Simulation summary

| Compound | Symmetry | Case | Functional | Computed E_g [eV] | measured |
|---|---|---|---|---|---|
| AgRhTe4(100) slab | P2/m | film thickness 15.4 Å | PBEsol+DMFT | 0.00 | - |
| Y2PtAs2 | - | (11-20) film, about 8 Å thick (on the ordered crystal's own axes), with Pd for the outermost Pt | hybrid DFT (HSE06) | 0.46 | - |
| Al3BNAs2P | Cm | - | HSE12s | 0.37 | - |
| InSnS2Br | P2_1/m | sheet, number of layers: 2 | SCAN | 1.77 | - |
| CoMoNbTi | Imm2 | - | SCAN+rVV10 | 0.00 | - |
| CASN(100) slab | P2_1 | film thickness 14.7 Å | hybrid DFT (HSE06) | 3.31 | bulk CaAlSiN3 (Cmc21): optical gap 5.3 eV (powder, absorption edge, approximate, diffuse reflection) |
| InZr3 | - | (0001) film, roughly 10 angstroms thick | hybrid DFT (HSE06) | 0.00 | - |
| Hf4RuRh3 | I4/mmm | (100) surface, 4.5 Å film | hybrid DFT (HSE06) | 0.00 | - |
| ScPtGe | Pnma | (001) surface, 7.4 Å film | hybrid DFT (HSE06) | 0.00 | - |
| Co3PtGe4 | Pm | - | DFT (PBEsol) | 0.00 | - |
| PdNb8 | - | (001) film, ~14 Å thick ({110} of the parent cubic lattice) | HISS+SOC | 0.00 | - |
| V6HfGe6(10-11) slab | P6/mmm | film thickness 7.8 Å | HISS | 0.00 | - |
| AlZr2HfN | Cmcm | - | DFT (PBEsol) | 0.00 | - |
| In3Ga2AsSb4 | Cm | - | hybrid DFT (HSE06) | 0.31 | - |
| Pb2Cd2SnSe5 | R-3m | - | hybrid DFT (HSE06) | 0.85 | - |
| Ti2PSe2 | R-3m | sheet, number of layers: 3 | HISS | 0.00 | - |
| Al3Fe2Ru(110) slab | P4/mmm | film thickness 6.2 Å | HISS | 0.00 | - |
| Al5Ni4Ta | P4/mmm | - | DFT (r2SCAN) | 0.00 | - |
| Zn4BeS3Te2(11-20) slab | R3m | film thickness 5.9 Å | DFT-LDA | 1.69 | - |
| Al5GaP3Sb3 | Pmm2 | - | HSEsol | 0.65 | - |
| scheelite-type BiLiF4(101) slab | - | film thickness 4.8 Å | hybrid DFT (HSE06) | 6.58 | - |
| palladium metaarsenate | P-31m | - | DFT (PBEsol) | 0.00 | - |
| indium phosphide(110) slab | - | film thickness 10.4 Å | hybrid DFT (HSE06) | 1.73 | bulk InP (F-43m): band gap 1.41 eV |
| ScRbO2 | - | (110) film, ≈10-Å-thick layer with the outermost Rb substituted by Cs, indices in the ordered crystal's lattice basis | hybrid DFT (HSE06) | 3.77 | - |